First-principles data

Boltzmann equation in r²SCAN gives La6UO12 (R-3) an off-diagonal share of the lattice thermal conductivity at 300 K from r2SCAN Boltzmann transport of 9.29 %, a κ_ph anisotropy ratio (max/min, 300 K, r2SCAN-BTE) of 1.21, a lowest principal lattice thermal conductivity at 300 K from the phonon Boltzmann equation with r2SCAN force constants of 4.14 W/(m·K), a mean fractional phonon linewidth at T = 300 K from r²SCAN Boltzmann transport calculations of 2.36 % and a r2SCAN orientationally averaged lattice thermal conductivity κ_lat for 20 nm grains at 300 K of 1.86 W/(m·K).

r2SCAN meta-GGA gives Ba2Pt3 (Cmce) an incompressibility of 77 GPa.

r2SCAN meta-GGA predicts that barium tetragermanate-type BaSi4O9 (P321) has a thermal-conductivity-weighted median phonon mean free path at 300 K from r2SCAN BTE calculations of 19.4 nm and a four-phonon (4ph) share of scattering among the phonons responsible for heat transport at 300 K from the Peierls–Boltzmann equation in r2SCAN of 6.6 %.

In experiments on AlSb (F-43m), the electron mass is 0.3 m_e (optical). r²SCAN, without spin-orbit coupling, over all directions gives zinc-blende AlSb an electron effective mass m* of 0.35 m_e.

HSEsol gives Ga2SbAs (I-42d) a formation energy of -0.32 eV per atom.

r2SCAN meta-GGA predicts that CaSnN2 (Pna21) has a shear modulus of 37 GPa and a Young's modulus of 99 GPa.

r2SCAN meta-GGA predicts that ternary skutterudite Rh2Ge3Se3 (R-3) (temperature: 600, carriers: holes, doping: 19) has a second-best-axis μ_p at 600 K computed with AMSET of 171 cm² V⁻¹ s⁻¹, a Fröhlich scattering fraction for holes in the impurity-free crystal at 600 K of 98 %, a hole POP scattering rate at 600 K (undoped crystal) of 36.4 per ps, a hole mobility at p = 10¹⁹ cm⁻³ and 600 K (AMSET) of 133 cm² V⁻¹ s⁻¹, a hole conductivity σ_p from AMSET (10¹⁹ holes/cm³, 600 K) of 214 S/cm and a maximum p-type power factor along the best axis at 600 K from AMSET of 10.7 μW/(cm K²).

r2SCAN meta-GGA gives MgB2C2 (Pnnm) a highest principal lattice thermal conductivity (LTC) at 300 K from an r2SCAN phonon BTE calculation of 82.01 W/(m·K).